DFT results

Calculations on tris(acetylacetonato)iridium adsorbed on a full inhibitor layer of (dimethylamino)trimethylsilane (bound by SiMe3(NMe2) + H* → SiC3H9* + C2H7N; 2.8 per nm²), less one molecule per cell, on a-SiO2 with an OH site density of 4.1 sites/nm² (1.45 nm² cell) with ωB97M-V//r2SCAN+rVV10 (remark: not checked against measurements; one patch of a glass that a learned potential made; the slab has a lower form) yield an energy change on adsorption of the intact molecule (negative if bound) of -0.93 eV. Calculations on Mg-doped wurtzite ZnO with Mg on 25% of cation sites (stress-free, one quasi-random Zn36Mg12O48 cell, uniform polarization reversal through the layered hexagonal structure) with r2SCAN+rVV10 (remark: this method missed its lab check; real films switch at far lower fields) yield an ideal coercive field from the steepest point of the switching energy profile, forward of 13.5 MV/cm and an ideal coercive field from the steepest point of the switching energy profile, backward of 13.5 MV/cm. With DFT (LDA), we obtain for perovskite BaTiO3 with 5 Ti replaced by Sn in a supercell of 8 formula units (one quasi-random cell, stress-free, space group Amm2, pseudocubic axes a ≤ b ≤ c) (remark: the same calculation in r2SCAN+rVV10 missed its lab check) a soft-mode frequency (E ∥ a) of 145 cm-1, a soft-mode frequency along the b axis of 233 cm-1, a soft-mode frequency along the c axis of 233 cm-1, a ratio of the soft-mode dielectric strength to the ionic permittivity along a of 0.15, a fractional soft-mode contribution to ε_ion along b of 0.10 and a soft-mode fraction of the ionic dielectric tensor component ε_ion,cc of 0.10. With RPBE//rev-vdW-DF2, we obtain for CH3NCH(a) → CH2NCH(a) + H(a) on the Si-terminated (10-12) face of TaSi2 (remark: not checked against measurements; the surface itself rearranges) a reaction energy with each species adsorbed separately of 0.11 eV. Calculations on WOCl4 adsorbed on amorphous Al2O3 with 7.2 OH per nm² (1.11 nm² cell) with ωB97M-V//r2SCAN+rVV10 (remark: not checked against measurements; includes a surface proton's move; one patch of a glass that a learned potential made; the slab has a lower form) yield an energy change on adsorption of the intact molecule (negative if bound) of -1.88 eV. Calculations on CH2C(ads) → CHC(ads) + H(ads) on HfSi(210) (Si termination, b < c < a setting) with rev-vdW-DF2 (remark: not checked against measurements) yield a reaction energy with each species adsorbed separately of 0.57 eV. With DFT-r2SCAN, we obtain for polar orthorhombic (Pca21) HfO2 with Al on 6.25% of the cation sites, compensating vacancies on 1.56% of the O sites and uncompensated vacancies on 3.12% of the O sites (stress-free, one quasi-random Hf30Al2O61 cell, single domain, axis 1 the long one and 3 along the polarization as counted from fluorite) (remark: not checked against measurements) a C11 of 360 GPa, a C22 of 390 GPa, a C33 of 393 GPa, a C23 of 134 GPa, a C13 of 112 GPa and a C12 of 141 GPa. With DFT-r2SCAN, we obtain for one added water molecule (whole or as two hydroxyls) in amorphous In-Ga oxide (In:Ga = 2:1) (at a site beside a void where it rests at charge 0 as two hydroxyls, with O bonded to Ga at 1.86 Å, In at 2.16 Å, and O bonded to Ga at 1.87 Å, In at 2.17 Å, Fermi level at the conduction band minimum, against water vapour) (remark: a learned potential made the glass; not checked against measurements, and a related check on crystals missed; without dispersion; one site in one model) a ΔE_f (charge 0) of -0.89 eV. With B3LYP-D4/C-PCM with no outer waters, we obtain for [Hg(CH3N5)(OH)(H2O)2]⁺(aq) (distorted seesaw, singlet, ligand bound by 1 ring N, protonated at ring N; ligand, in any protonation state: 5-aminotetrazolate) a mercury–ring nitrogen bond length of 2.076 Å, a Hg–O(hydroxide) bond distance of 2.005 Å, a shortest bond distance between mercury and an aqua ligand of 2.748 Å and a longest Hg–O(aqua) distance of 2.791 Å. With HSE06 on r2SCAN geometries, we obtain for 3C-SiC (F-43m) with As on 3.7% of the Si sites (1.8×10²¹ cm⁻³) (periodic array of neutral dopants, at the undoped r2SCAN lattice, no spin-orbit coupling) (remark: not checked against measurements) an electron–dopant coupling strength (RMS matrix element × cell volume, Δk = 0.96 Å⁻¹, 0.89 eV from the CB edge) of 14 eV Å³. Calculations on the reaction Mo(PhEt)2 → C16H19Mo* + H* (by C-H scission; Mo(PhEt)2 = bis(ethylbenzene)molybdenum) on bare W(110) surface (1.13 nm² cell) with optB88-vdW//r2SCAN+rVV10 (remark: r2SCAN+rVV10 missed its lab check on barriers; a lower, reacted state exists; crowded by its periodic images; the adsorbed molecule has a nearly broken bond) yield an E_TS − E_IS, with the adsorbed state as initial state (IS) of 0.96 eV. With r2SCAN-D4/SMD//B3LYP-D4 with no outer waters, we obtain for the aqueous conversion of [InCl(OH)(H2O)4]⁺ (octahedral, singlet) to [InCl(OH)(H2O)3]⁺ (trigonal bipyramidal, singlet) (balanced by liquid water) (remark: not checked against measurements) a standard ΔG at 25 °C of 14.1 kJ/mol. Calculations on the cell's unreacted Si-H bonds (5, held in place) around the step Si-H* + Si(nPr)Cl3 → Si-Si(nPr)Cl2* + HCl on H/Si(100)-(2×1) at 1 ML coverage (one H on each dimerized Si) (1.2 nm² cell) with PBEsol Born charges (remark: not checked against measurements; the product may have lower forms; rough, from few k-points) yield a total IR intensity of their stretching modes after the reaction step (electric field normal to the surface) of 40 km/mol. With DFT-r2SCAN, we obtain for the recoil ejection of GeH2 from the surface of H-passivated Si0.5Ge0.5(100)-2×1 (one H on every dimer atom) after an uptake of 2.4 HF/nm² (kick along the outward normal to the group GeH2 as a whole, which has 1 Ge-Si and 1 Ge-Ge bonds to the surface and whose Ge lies 2.98 Å below the highest atom, 1.22 nm² cell at 0 K) (remark: not checked against measurements) a rigid separation energy of neutral GeH2 from the surface (no atoms relaxed) of 4.42 eV. Calculations on an unsupported (10-10) film with a thickness of 0.84 nm, made of MoP (P-6m2) (6 atomic layers, unlike faces with the top one P-terminated) with RPBE on rescaled r2SCAN geometries (remark: not checked against measurements) yield an energy ΔE above the bulk crystalline phase (T = 0 K) of 0.425 eV per atom and an energy relative to bulk, normalised to the nominal surface area (T = 0 K) of 1.96 J/m². Calculations on the gas-phase dissociative ionization e⁻ + Ni(MeCp)2 → Ni(MeCp)⁺ + MeCp + 2 e⁻ with B2GP-PLYP-D3(BJ)//ωB97X-D3(BJ) (remark: not checked against measurements; a ground state's spin is unsure) yield a thermochemical threshold at 0 K of 10.25 eV.